Computed values

According to r2SCAN, As solute in (001)-oriented Si in contact with H at Δμ = −0.3 eV has a surface free energy of 0.628 J m⁻², a clearing chemical potential of -1.06 eV, an average surface stress of 0.588 N/m, a distance to the nearest phase boundary of 0.13 eV and an E<sub>segr</sub> of -1.03 eV.